DFT results

At the SG4 level, Ca5 S1 Se3 Sr1 Te2 (No. 8) shows a formation energy per atom of -1.8 eV per atom. At the r2SCAN+D3(BJ) level, Te12 Ti3 Zr1 (No. 8) shows a formation energy per atom of -0.6 eV per atom. According to r2SCAN, Li1 Mn3 Pt4 Sn4 (No. 215) has a formation energy per atom of -0.6 eV per atom. At the r2SCAN level, Bi2 Mg1 O4 (No. 12) shows a formation energy per atom of -1.7 eV per atom. According to PBEsol, La1 Lu5 N6 (No. 12) has a formation energy per atom of -1.8 eV per atom. At the rev-vdW-DF2 level, Mo3 S1 Se4 Te1 (No. 8) shows a formation energy per atom of -0.7 eV per atom. At the r2SCAN level, Al3 Ge1 Sc2 Si1 (No. 8) shows a formation energy per atom of -0.5 eV per atom. At the r2SCAN level, Ir1 Y3 (No. 62) shows a formation energy per atom of -0.6 eV per atom. According to PBEsol, Au2 La1 Ni2 Y2 (No. 2) has a formation energy per atom of -0.6 eV per atom. At the HSE06 level, Sr6TiO8 (Fm-3m) shows a formation energy per atom of -2.9 eV per atom. At the mBEEF level, Ag1 Cu2 (No. 151) (remark: doubtful: it includes the strain energy of another functional's geometry) shows a formation energy per atom of 0.1 eV per atom. At the PBEsol level, Al3 Ga1 N2 P2 (No. 8) shows a formation energy per atom of -0.6 eV per atom. According to HSE06, SrMg2Ti2O7 (Cm) has a formation energy per atom of -3.0 eV per atom. According to r2SCAN, Ba6 Mo1 O18 W3 (No. 146) has a formation energy per atom of -2.9 eV per atom. According to r2SCAN+SOC, Bi1 Cs2 F6 (No. 164) (remark: doubtful: it includes the strain energy of another functional's geometry) has a formation energy per atom of -2.6 eV per atom. At the r2SCAN+SOC level, Au1 Cu2 In4 (No. 12) shows a formation energy per atom of -0.1 eV per atom. According to LDA, Br1 Cr2 I1 Te2 (No. 25) (remark: doubtful: it includes the strain energy of another functional's geometry) has a formation energy per atom of -0.3 eV per atom. At the r2SCAN level, Al4 Ni1 Sc2 Si2 (No. 139) shows a formation energy per atom of -0.6 eV per atom. At the vdW-DF-cx level, S4 Se2 Sn2 Ta1 (No. 8) (remark: doubtful: it includes the strain energy of another functional's geometry) shows a formation energy per atom of -0.6 eV per atom. According to PBEsol, Al7 Cu3 Ni4 (No. 38) has a formation energy per atom of -0.5 eV per atom. According to PBEsol, Pd2 Ti1 Zn3 (No. 99) has a formation energy per atom of -0.4 eV per atom. At the r2SCAN level, YMoO4 (I41/amd) shows a formation energy per atom of -2.8 eV per atom. According to HSE06, Bi1 Br6 Cs1 Sr1 (No. 149) (remark: doubtful: it includes the strain energy of another functional's geometry) has a formation energy per atom of -1.6 eV per atom. According to PBEsol, Ag6 As1 O8 P1 (No. 146) has a formation energy per atom of -0.9 eV per atom. According to PET-OMat-S+D3(BJ) (machine-learned potential), a sheet of BiSbSe2Te (R3m) (1 layer) has a formation energy per atom of -0.2 eV per atom. According to PET-OMat-S (machine-learned potential), BaCaPb (Pnma) has a formation energy per atom of -0.6 eV per atom. According to WC, F2 O2 Rb1 (No. 12) (remark: doubtful: it includes the strain energy of another functional's geometry) has a formation energy per atom of -1.1 eV per atom. Experimentally, Ni1 Ti2 (Fd-3m) has a formation enthalpy of -20 kcal/mol (298 K). According to SOGGA, Ni1 Ti2 (No. 227) (remark: doubtful: it includes the strain energy of another functional's geometry) has a formation energy per atom of -0.3 eV per atom. According to PBEsol+D3(BJ), Ba1 Ca1 La1 Sr1 Te4 (No. 10) (remark: doubtful: it includes the strain energy of another functional's geometry) has a formation energy per atom of -1.6 eV per atom. At the WC level, Cs2ZnCl3F2 (Amm2) (remark: doubtful: it includes the strain energy of another functional's geometry) shows a formation energy per atom of -1.8 eV per atom. At the r2SCAN level, BaAgSi (Immm) shows a formation energy per atom of -0.4 eV per atom. At the HSE06 level, In1 S2 Sc1 (No. 194) shows a formation energy per atom of -1.5 eV per atom.